Computed values

HSE gives the Cu7Al3(100) surface (space group No. 12) (19.2 Å film) a calculated electronic band gap of 0.00 eV.

MS0 gives BaSiTe3 (space group No. 2) a calculated electronic band gap of 1.60 eV.

HSE gives the V2RhC(11-20) surface (space group No. 194) (4.2 Å film) a calculated electronic band gap of 0.00 eV.

HSE predicts that the CaRuIrSi2(100) surface (space group No. 119) (6.2 Å film) has a calculated electronic band gap of 0.00 eV.

GGA-PBEsol predicts that a (100) film of Ti2Pd2In (about 11 Å thick (on the ordered crystal's own axes), with Cu for the outermost Pd) has a calculated electronic band gap of 0.00 eV.

HSE gives the Ir2Rh(001) surface (space group No. 141) (17.2 Å film) a calculated electronic band gap of 0.00 eV.

DFT-LDA gives a (001) thin film of WMoIrAg (about 10 Å thick (on the ordered crystal's own axes), with Ta for the outermost Mo) a calculated electronic band gap of 0.00 eV.

r²SCAN gives SrCuPtGe2 (space group I-4m2) a calculated electronic band gap of 0.00 eV.

GGA-PBEsol gives the (100) surface of MnFe7 (space group Cmmm) (6.9 Å film) (remark: doubtful) a calculated electronic band gap of 0.00 eV.

optB88-vdW gives a free-standing 2D crystal of Ta2CSb2 (space group No. 166) (3 layers) a calculated electronic band gap of 0.00 eV.

r²SCAN+D3(BJ) gives Nb3VS10 (space group No. 6) a calculated electronic band gap of 0.73 eV.

HSE12s gives the Zr5In(100) surface (space group No. 65) (4.4 Å film) a calculated electronic band gap of 0.00 eV.

HSE predicts that the In3Te2(11-20) surface (space group No. 166) (8.6 Å film) has a calculated electronic band gap of 0.00 eV.

OFR2 gives neptunium phosphide (space group No. 221) a calculated electronic band gap of 0.00 eV.

HSE gives the Cu3ZnAl2(001) surface (space group No. 74) (6.3 Å film) a calculated electronic band gap of 0.00 eV.

DFT-LDA gives the (100) surface of Ir2PdSi2 (space group P4/mbm) (17.5 Å film) a calculated electronic band gap of 0.00 eV.

r²SCAN gives the Sc2Cu2Bi(101) surface (space group No. 127) (10.0 Å film) a calculated electronic band gap of 0.00 eV.

HSE gives the La2Pd6In(10-11) surface (space group No. 164) (3.9 Å film) a calculated electronic band gap of 0.00 eV.

r²SCAN gives the FeAl6Si2(10-10) surface (space group No. 189) (5.8 Å film) a calculated electronic band gap of 0.00 eV.

HSE gives Hf3ZrNi4Ga2Bi2 (space group No. 5) a calculated electronic band gap of 0.54 eV.

r²SCAN gives the Y3C(010) surface (space group No. 71) (7.4 Å film) a calculated electronic band gap of 0.00 eV.

HSE predicts that the Co4PdNi(11-20) surface (space group No. 156) (6.3 Å film) has a calculated electronic band gap of 0.00 eV.

r²SCAN gives Ba4Au3 (space group No. 12) a calculated electronic band gap of 0.00 eV.

HISS predicts that the (110) surface of Au2GaSb (space group I-42d) (9.6 Å film) has a calculated electronic band gap of 0.00 eV.

HSE predicts that the (100) surface of LaYBi (space group P4/nmm) (6.9 Å film) has a calculated electronic band gap of 0.00 eV.

M06-SX predicts that GaBSi4P2 (space group No. 82) has a calculated electronic band gap of 0.77 eV.

HSE predicts that the MgHg2SeTe2(010) surface (space group No. 8) (9.0 Å film) has a calculated electronic band gap of 1.90 eV.

HSE12s predicts that the Pb4CdS5(010) surface (space group No. 71) (11.7 Å film) has a calculated electronic band gap of 1.69 eV.

GGA-PBEsol gives the FeCoPd2(100) surface (space group No. 139) (7.5 Å film) a calculated electronic band gap of 0.00 eV.

r²SCAN+SOC predicts that the (001) surface of Sc2TaNbGe2 (space group P-4m2) (7.4 Å film) has a calculated electronic band gap of 0.00 eV.

GGA-PBEsol predicts that the (001) surface of MnCo8 (space group I4/mmm) (5.2 Å film) has a calculated electronic band gap of 0.00 eV.

optB88-vdW predicts that SnWSe4 (space group No. 10) has a calculated electronic band gap of 0.00 eV.